- amorphous In-Ga-Zn oxide (In:Ga:Zn = 3:1:2), O atom (bonded to 2 In and 1 Ga; 2.58 Å from the defect) at an O vacancy holding two H (charge 0; as two H on metals; the missing O was bonded to 2 In, 1 Ga and 1 Zn; nearest metals In at 2.0 Å, In at 2.2 Å, Ga at 2.3 Å, Zn at 2.8 Å and Ga at 3.3 Å): LAK on r²SCAN geometries (remark: such values missed their lab check; a learned potential made the glass; includes a lasting rearrangement of the glass) quadrupole coupling C_Q of ¹⁷O 4.74 MHz
- amorphous mixed oxide of indium, gallium and zinc in the atomic proportions 4:1:1, O atom (bonded to 3 In; 3.68 Å from the defect) at interstitial H (charge +1; as a hydroxyl; nearest metals Zn at 2.4 Å, Zn at 2.5 Å, In at 2.6 Å, Ga at 2.6 Å and Ga at 2.8 Å): HSE06 on r²SCAN geometries (remark: such values missed their lab check; a learned potential made the glass) quadrupole coupling C_Q of ¹⁷O 6.29 MHz
- amorphous Ga-Zn mixed oxide with a molar Ga-to-Zn ratio of 2:1, O atom (bonded to 3 Ga; 3.06 Å from the defect) at an O vacancy (charge 0; the missing O was bonded to 2 Ga and 1 Zn; nearest metals Ga at 1.5 Å, Ga at 1.7 Å, Zn at 2.6 Å, Zn at 3.2 Å and Ga at 3.6 Å): LAK on r²SCAN geometries (remark: such values missed their lab check; a learned potential made the glass) quadrupole coupling C_Q of ¹⁷O 5.58 MHz
- amorphous In-Ga mixed oxide with a molar In-to-Ga ratio of 3:1, O atom (bonded to 2 In and 2 Ga at 1.87 to 2.35 Å), defect-free, quenched sample 6: r²SCAN with semicore states (remark: such values missed their lab check; a learned potential made the glass) quadrupole coupling C_Q of ¹⁷O 3.29 MHz